DFT results

Ni solute at the Σ19(331)[1-10] STGB in fcc Cu, substituting for Cu, 3.59 solute atoms per nm² by r²SCAN (remark: the solute's site lies off the boundary plane) → nearest-neighbor Ni-Cu distance (shortest) 2.42 Å, minimum Ni-Ni internuclear distance 2.53 Å, Bader charge of the Ni solute -0.08 e, grain boundary expansion relative to the clean boundary, measured along the boundary normal -0.04 Å